DFT results

Task: estimate the r2SCAN+SOC result for AsSeS (space group C2/m, no. 12) (remark: The undoped crystal's own electrons and holes change the coefficient by 10 μV/K or more up to 10¹⁹ per cm³ at 600 K and up to 10²⁰ at 900 K, and the second set's often at heavier doping and lower temperature too. Those values, of which some even have their sign reversed, hang on the gap, and on giving electrons and holes the same relaxation time. r2SCAN usually makes a gap too narrow. HSE06 gives these bands a gap of 0.69 eV).
Answer: undoped electrical conductivity normalised by relaxation time τ (third principal axis, 300 K) 0.0039 ×10¹⁸ per Ω m s, undoped electrical conductivity normalised by relaxation time τ (third principal axis, 600 K) 0.30 ×10¹⁸ per Ω m s and undoped electrical conductivity normalised by relaxation time τ (third principal axis, 900 K) 1.5 ×10¹⁸ per Ω m s

Q: What does HSE06+SOC give for HfCu2Te3 (space group C2/m, no. 12)?
A: The σ/τ (undoped, best-conducting axis, 300 K) is 0.0016 ×10¹⁸ per Ω m s, the σ/τ (undoped, best-conducting axis, 600 K) is 0.21 ×10¹⁸ per Ω m s, the σ/τ (undoped, best-conducting axis, 900 K) is 1.3 ×10¹⁸ per Ω m s, the second-largest eigenvalue of the σ/τ tensor at zero doping and 300 K is 0.00033 ×10¹⁸ per Ω m s, the second-largest eigenvalue of the σ/τ tensor at zero doping and 600 K is 0.043 ×10¹⁸ per Ω m s and the second-largest eigenvalue of the σ/τ tensor at zero doping and 900 K is 0.28 ×10¹⁸ per Ω m s.

Task: estimate the r2SCAN+SOC result for DyCuGe (space group P63mc) (remark: The undoped crystal's own electrons and holes change the coefficient by 10 μV/K or more up to 10²¹ per cm³ at 300 K, up to 10²¹ at 600 K and up to 10²¹ at 900 K, and the second set's often at heavier doping and lower temperature too. Those values, of which some even have their sign reversed, hang on the overlap, and on giving electrons and holes the same relaxation time. r2SCAN can close a real gap. In the DFT code and without spin-orbit coupling, HSE06 gives these bands no gap).
Answer: a-axis electrical conductivity per relaxation time σ/τ of the undoped material at 300 K 130 ×10¹⁸ per Ω m s, a-axis electrical conductivity per relaxation time σ/τ of the undoped material at 600 K 130 ×10¹⁸ per Ω m s, a-axis electrical conductivity per relaxation time σ/τ of the undoped material at 900 K 130 ×10¹⁸ per Ω m s, σ_c/τ (undoped, 300 K) 39 ×10¹⁸ per Ω m s, σ_c/τ (undoped, 600 K) 41 ×10¹⁸ per Ω m s and σ_c/τ (undoped, 900 K) 47 ×10¹⁸ per Ω m s

Q: What does HSE06+SOC give for ordered Bi2Te1.5Se1.5 (space group Cm, no. 8)?
A: The undoped electrical conductivity normalised by relaxation time τ (third principal axis, 300 K) is 0.0086 ×10¹⁸ per Ω m s, the undoped electrical conductivity normalised by relaxation time τ (third principal axis, 600 K) is 0.20 ×10¹⁸ per Ω m s and the undoped electrical conductivity normalised by relaxation time τ (third principal axis, 900 K) is 0.69 ×10¹⁸ per Ω m s.